DFT results

optB88-vdW run on MoGeSi in Cmmm (remark: doubtful: it includes the strain energy of another functional's geometry) finished: formation energy per atom = -0.1 eV atom⁻¹
PET-OMat-S (machine-learned potential) run on germanium carbide (GeC) in P-6m2 (remark: doubtful: it includes the strain energy of another functional's geometry) finished: formation energy per atom = 0.8 eV atom⁻¹
MACE-MPA-0+D3(BJ) (machine-learned potential) run on BaSr4O5 in Immm finished: formation energy per atom = -2.9 eV atom⁻¹
PBE run on Al3GaO6 in Cm (remark: doubtful: it includes the strain energy of another functional's geometry) finished: formation energy per atom = -2.6 eV atom⁻¹
LDA run on Zn2PI in R3m, free-standing 2D crystal, 1 layer thick (remark: doubtful: it includes the strain energy of another functional's geometry) finished: formation energy per atom = -0.3 eV atom⁻¹
LDA run on BaAg2TiSe4 in I222 (remark: doubtful: it includes the strain energy of another functional's geometry) finished: formation energy per atom = -1.0 eV atom⁻¹
PBE run on VMoN2 in P-6m2 (remark: doubtful: it includes the strain energy of another functional's geometry) finished: formation energy per atom = -0.7 eV atom⁻¹
MACE-MPA-0 (machine-learned potential) run on Li4Al3GaO8 in C2 finished: formation energy per atom = -2.7 eV atom⁻¹
PET-MAD-S 1.6 (machine-learned potential) run on zirconium triselenide (ZrSe3), free-standing 2D crystal finished: formation energy per atom = -1.2 eV atom⁻¹
SevenNet-l3i5 (machine-learned potential) run on Na3LiB4O8 in P1 finished: formation energy per atom = -2.3 eV atom⁻¹
PBE+D3(BJ) run on AgGaBr4 in C2/m finished: formation energy per atom = -0.8 eV atom⁻¹
MS2 run on Ba2SeS3 in P1 (remark: doubtful: it includes the strain energy of another functional's geometry) finished: formation energy per atom = -1.6 eV atom⁻¹
PBE run on HgCdSeTe in R3m finished: formation energy per atom = -0.4 eV atom⁻¹
PBEsol run on Ga2Al2N2AsP in P2 (remark: doubtful: it includes the strain energy of another functional's geometry) finished: formation energy per atom = -0.4 eV atom⁻¹
PBE run on Ta2Nb4N3 in C2/m finished: formation energy per atom = -1.0 eV atom⁻¹
PBE run on seifertite (SiO2) in Pbcn (remark: doubtful: it includes the strain energy of another functional's geometry) finished: formation energy per atom = -2.6 eV atom⁻¹; vs experiment: SiO2 (alpha quartz, P3121): formation enthalpy -910.94 kJ/mol